DFT results

When tetragonal Sc-Li-Al compound Sc$_2$LiAl$_2$ [P4/mbm, tetragonal] is calculated with PBEsol, the compression modulus is 61 GPa.
When a two-dimensional (2D) nanosheet of monoclinic thallium indium sulfide Tl$_5$InS$_4$ [C2/m, monoclinic] (1-layer-thick film) is calculated with r2SCAN+rVV10, the avg. NN distance r$_{NN}$ is 2.775 Å, the vertical height h between the lowest and highest atoms is 6.459 Å, the lattice parameter a is 3.933 Å and the unit cell dimension b is 8.274 Å.
When a (110)-oriented surface of tetragonal In$_2$AsSb [I$\bar{4}$2d, tetragonal] (film thickness 8.9 Å) is calculated with MS-B86bl, the VBM depth below vacuum is 4.67 eV.
We ran HSE06 on the neutral point defect Al$_{\mathrm{Fe}}$ (site 2 of 2) in hexagonal iron aluminum germanide Fe$_6$AlGe [P$\bar{6}$m2, hexagonal] (24-site supercell) and found that its electronic density of states near the Fermi level (within about 0.4 eV) is 0.331 states/eV per atom, its degree of spin polarisation around E$_F$ is -25.96 %, its cell spin magnetic moment is 46.49 μ_B and its largest local spin magnetic moment μ$_{spin}$ is 2.976 μ_B.